First-principles data

Compound	Symmetry	Method	Result
BaAl5	P6/mmm	DFT (PBEsol)	Allen–Dynes logarithmic average frequency 17.3 meV; London magnetic penetration depth of the defect-free crystal 43 nm; ξ_clean 866 nm; twice the first moment of the Eliashberg function α²F(ω) 242 meV²
Al₇Pd₂La₃	R3̄m, rhombohedral	DFT (PBEsol)	Allen–Dynes logarithmic average frequency 14.1 meV; London magnetic penetration depth of the defect-free crystal 61 nm; ξ_clean 641 nm; twice the first moment of the Eliashberg function α²F(ω) 162 meV²
HfTaNb4	P4/mmm	DFT (PBEsol)	Allen–Dynes logarithmic average frequency 12.3 meV; London magnetic penetration depth of the defect-free crystal 49 nm; ξ_clean 10 nm; relative spread of the superconducting gap Δk across the Fermi surface 23 %; twice the first moment of the Eliashberg function α²F(ω) 359 meV²
CoCuBe2	P4/mmm	DFT (PBEsol)	Allen–Dynes logarithmic average frequency 32.3 meV; twice the first moment of the Eliashberg function α²F(ω) 317 meV²
TlAs	R-3m	DFT (PBEsol)	Allen–Dynes logarithmic average frequency 5.5 meV; London magnetic penetration depth of the defect-free crystal 43 nm; ξ_clean 184 nm; relative spread of the superconducting gap Δk across the Fermi surface 29 %; twice the first moment of the Eliashberg function α²F(ω) 79 meV²
AlTc₂Mo	Fm3̄m, cubic	DFT (PBEsol)	Allen–Dynes logarithmic average frequency 20.3 meV; London magnetic penetration depth of the defect-free crystal 46 nm; ξ_clean 281 nm; relative spread of the superconducting gap Δk across the Fermi surface 96 %; twice the first moment of the Eliashberg function α²F(ω) 243 meV²
IrLaSi₂	Cmcm, orthorhombic	DFT (PBEsol)	Allen–Dynes logarithmic average frequency 16.2 meV; London magnetic penetration depth of the defect-free crystal 54 nm; ξ_clean 250 nm; relative spread of the superconducting gap Δk across the Fermi surface 29 %; twice the first moment of the Eliashberg function α²F(ω) 288 meV²